DFT results

Formula	Symmetry	System	Functional	Remark	Result
C14 Laves phase KAu2	-	r2SCAN structure	PBEsol + Boltzmann transport with a constant relaxation time	the same calculation in r2SCAN missed its lab check on Hall coefficients for a constant mean free path	low-field Hall coefficient R_0 for H ∥ a at T = 295 K -1.23 ×10⁻¹⁰ m³/C; low-field ordinary Hall coefficient R_H at 295 K for B ∥ c -2.89 ×10⁻¹⁰ m³/C; 295 K ordinary Hall coeff. (low field, avg. over directions, − for electrons, + for holes) -1.78 ×10⁻¹⁰ m³/C
elementary step CHCCHC* + * → CCHC* + CH* on Ni(111)	-	-	RPBE//rev-vdW-DF2	not checked against measurements	reaction energy relative to isolated adsorbed species, without coadsorbate interactions 0.42 eV
(10-14) facet of NiCl2	-	reaction Ni(OCH3)2* → Ni vacancy + Ni(OCH3)2(g) at a top Ni atom (originally bonded to 5 Cl), 1.44 nm² cell	RPBE//r2SCAN+rVV10	not checked against measurements	etch product desorption energy 1.29 eV
4H-SiC	P63mc	interstitial Ta, net spin 1 μB at charge 0 and 0 μB at charge -1	HSE06 + one-dimensional multiphonon theory	such values missed their lab check badly, and real capture can be far faster	σ_n (direct multiphonon, 300 K, q = 0) 2e-15 cm²; σ_n (direct multiphonon, 150 K, q = 0) 2.9e-15 cm²; σ_n (direct multiphonon, 450 K, q = 0) 1.5e-15 cm²; electron trapping coefficient at 300 K via direct multiphonon emission, trap charge state 0 prior to capture 3.9e-08 cm³/s; local Arrhenius activation energy of the electron-capture cross-section σ_n at about 300 K, trap charge 0 before capture -0.02 eV
bare (111) face of copper	-	H2 adsorbed on a full inhibitor layer of ethanol (bound by EtOH → C2H5O* + ½ H2; 4.7 per nm²), 1.48 nm² cell	optB88-vdW//r2SCAN+rVV10	r2SCAN+rVV10 missed its lab check on layers' densities and losses	adsorption energy of the intact molecule, negative when bound -0.05 eV
the reaction OBO* → BO* + O* on Ru(0001)	-	-	harmonic transition-state theory on r2SCAN+rVV10//rev-vdW-DF2	the same calculation in rev-vdW-DF2 missed its lab check on barriers	log10 of the forward rate constant in s⁻¹ at 200 °C 1.3; log10 of the forward rate constant in s⁻¹ at 300 °C 3.3; log10 of the forward rate constant in s⁻¹ at 400 °C 4.6; log10(k_rev/s⁻¹) at 300 °C, per site at unit coverages 3.3
dissociation of adsorbed CH2OH into CHOH* and H* on Si-terminated t-WSi2(112) (tetragonal)	-	-	harmonic transition-state theory on RPBE//rev-vdW-DF2	-	log10 of the forward rate constant in s⁻¹ at 200 °C -4.0; log10 of the forward rate constant in s⁻¹ at 300 °C -1.1; log10 of the forward rate constant in s⁻¹ at 400 °C 0.9
Nb adatom on a free-standing 1H-MoSe2 monolayer with two neighbouring V_Se2 column vacancies, top and bottom Se missing in each	-	-	rev-vdW-DF2 on r2SCAN+rVV10 geometries	not checked against measurements; a trap on the path costs more to leave; leaving the opening costs more	ΔE‡ for passage through the sheet, relative to the landing site 0.47 eV
clean Si(001)-(2×1) with a top layer of Ge	-	reaction Ga (second layer) + Ge (top layer) → Ga (top layer) + Ge (second layer) (direct exchange between the top two layers; the two bonded atoms swap places directly, with no adatom or vacancy to help), 2.36 nm² cell	transition-state theory on RPBE//r2SCAN+rVV10	not checked against measurements	log10 of the rate coefficient in s⁻¹ for the barrier crossing out of an intermediate at 400 °C 8.4; log10 of the rate coefficient in s⁻¹ for the barrier crossing out of an intermediate at 600 °C 9.6; log10 of the rate coefficient in s⁻¹ for the barrier crossing out of an intermediate at 800 °C 10.3; log10 of the rate coefficient in s⁻¹ for the barrier crossing out of an intermediate at 1000 °C 10.8
antiparallel bilayer SnS2 with AbC AcB stacking	-	sites lettered from the bottom, anions in capitals	rev-vdW-DF2	not checked against measurements	energy of the valence band top measured from the vacuum level above -6.890 eV; E_CBM − E_vac (top side) -5.544 eV
clean β-Si3N4(0001) slab	-	C atom (in CH3; bonded to 3 H, and to Si of the surface; one of 3 alike) of reacted AlMe3 (split into Al (on N) and 3 × CH3 (on Si)), coverage 0.67 per nm²	r2SCAN on r2SCAN+rVV10 geometries	the surface is metastable, as it has a lower form; other products may be lower	ground-state q_Bader(C) -0.72 e; Bader atomic charge q(C) in the core-hole final state, hole charge counted -1.41 e; number of electrons gained by the adsorbate on core-hole formation from Bader analysis, which overestimates the charge transfer 0.25
bare Pnma-NiSi(010) (shortest cell edge along b)	-	surface Si atom (bonded to 4 Ni and Si, and to B of the adsorbate; 0.2 Å above the adsorbate-free surface's top heavy atom) beside intact adsorbed BCl3, coverage 0.89 per nm²	r2SCAN on r2SCAN+rVV10 geometries	the thin slab distorts; the surface is metastable, as it has a lower form; at best metastable, as a reacted form is lower	ground-state q_Bader(Si) 0.70 e; Bader atomic charge q(Si) in the core-hole final state, hole charge counted -0.45 e
hydrogenated amorphous silicon carbonitride (SiCN:H) with 39% H (modelled as Si36N22C28H54)	-	reaction Si-C + NH3 → Si-NH2 + H-C of one molecule with one Si-C bond, at one 1.85 Å bond picked as typical, with the attacked Si bonded to 1 H, 1 N and 2 C, and the leaving C to 1 H and 3 Si at angles of 106°, 110° and 116° to the bond	r2SCAN+rVV10	not checked against measurements; the glass is a bond-switching model	E(pre-reaction complex) − E(empty glass) − E(free molecule) -0.38 eV
gas-phase dissociative electron attachment e⁻ + BMe(NEt2) → B(NEt2) + CH3⁻	-	-	CCSD(T)//ωB97X-D3(BJ)	not checked against measurements	thermochemical threshold E_th(0 K) 2.75 eV
reaction Mo(CH2CHCH2)Cp(CO)2* → Mo(CH2CHCH2)Cp(CO)* + CO* on Mo(110) precovered with 4.6 O per nm²	-	1.75 nm² cell	optB88-vdW//rev-vdW-DF2	the same calculation in rev-vdW-DF2 missed its lab check on clean surfaces' barriers	barrier height from the adsorbed reactant to the transition state 0.24 eV; apparent activation barrier, referenced to the gas-phase reactant -4.07 eV; E_TS(covered) − E_TS(clean), both relative to the gas phase 0.43 eV
wurtzite GaN	P63mc	F on N's site, net spin 0 μB at charge +2 and 1 μB at charge +1	HISS + one-dimensional multiphonon theory with HSE06 coupling	one charge is never the lowest (negative U); one vibration describes it poorly; from an extrapolated curve; near or past the s-wave limit, so it only shows fast capture; such values missed their lab check badly, and real capture can be far faster	σ_n (direct multiphonon, 300 K, q = +2) 1e-12 cm²